{"formula": "americium(III) oxychloride (AmOCl)", "sg": "P4/nmm", "case": "(101) face, thickness t = 10.2 Å", "xc": "DFT-HSE06", "magnetic moment [Bohr magnetons per atom]": 2.00}
{"formula": "ZnBeSi2As4", "sg": "I-4", "case": "In_Zn center, substituted fraction x = 1/4", "xc": "DFT (LDA)", "calculated largest spacing between adjacent energy levels near the Fermi level [eV]": 1.120, "calculated energy of the lowest unoccupied state relative to the highest occupied state [eV]": 0.000}
{"formula": "CaRuIrSi2", "sg": "I-4m2", "case": "(100) surface, 4.1 Å film", "xc": "DFT-PBEsol", "density of states N(E) averaged over approximately E_F ± 0.2 eV [states/eV per atom]": 0.708}
{"formula": "Al2RhTa", "sg": "P4/mmm", "xc": "DFT (LDA)", "density of states N(E) averaged over approximately E_F ± 0.4 eV [states/eV per atom]": 0.342}
{"formula": "FeNaFr2Cl6", "sg": "Fm-3m", "xc": "DFT-HSE06", "formation energy [eV/atom]": -1.71}
{"formula": "ZnPbSe2", "sg": "P63mc", "case": "two-dimensional structure, 1-layer", "xc": "r²SCAN-L", "remark": "doubtful", "electron affinity χ [eV]": 2.33}
{"formula": "MoW(010) slab", "sg": "Cmme", "case": "thickness t = 8.9 Å", "xc": "optB88-vdW", "density of states N(E) averaged over approximately E_F ± 0.2 eV [states/eV per atom]": 0.857}
{"formula": "V2MnBaLi2O8", "sg": "P-3", "case": "Va_O^0 center (4-fold site), cell size N_atoms = 42", "xc": "DFT (LDA)", "cell spin magnetic moment [μ_B]": 15, "largest local magnetic moment (spin contribution) [μ_B]": 4.287}
{"formula": "MoLa3O6", "sg": "R-3", "case": "Vac_Mo^0 center (site 1 of 2), 40-site supercell, all Δμ = 0 relative to the elemental phases", "xc": "DFT-HSE06", "remark": "not the ground state; doubtful: two programs disagree under PBEsol", "ΔE_f [eV]": 1.26}
{"formula": "CuGaTe2", "sg": "P3m1", "case": "I substituting for Te (next to 3 Cu and 1 Ga), 1 in 18", "xc": "SevenNet-0 (machine-learned potential)", "energy of substitution [eV]": -0.07}
{"formula": "BeZn3S4", "sg": "P-43m", "xc": "DFT (LDA)", "bulk modulus [GPa]": 91}
{"formula": "V2TiZrSi8", "sg": "P1", "case": "Va_Si^0 center (next to 6 Si, 2 Ti, 2 V and 2 Zr), cell size N_atoms = 36", "xc": "DFT-r2SCAN", "density of states N(E) averaged over approximately E_F ± 0.4 eV [states/eV per atom]": 0.396}
{"formula": "VSnS2Se2", "sg": "Cm", "case": "N substituting for Se (next to 1 Sn and 2 V), 1 in 12", "xc": "r²SCAN+D3(BJ)", "cell parameter a [Å]": 13.32, "lattice parameter b [Å]": 3.552, "c lattice constant [Å]": 6.391, "average nearest-neighbor distance at the 3-coordinate dopant site [Å]": 2.123, "relative variation of the volume per atom [%]": -0.443}
{"formula": "Ti3Zr5N8", "sg": "P2/m", "case": "Vac_Ti^0 center (site 3 of 3), cell size N_atoms = 32", "xc": "DFT-r2SCAN", "mean outward displacement of first-shell atoms from the defect site [Å]": 0.109, "greatest distance moved by any host atom [Å]": 0.109}
{"formula": "KHO(010) slab", "sg": "P21/c", "case": "thickness t = 7.9 Å", "xc": "GW (G0W0 from r²SCAN)", "remark": "doubtful", "calculated smallest direct gap [eV]": 5.791}
{"formula": "NaAuSe2", "sg": "P21/c", "case": "(010) surface, 12.5 Å film", "xc": "DFT-PBEsol", "electron affinity χ [eV]": 4.52}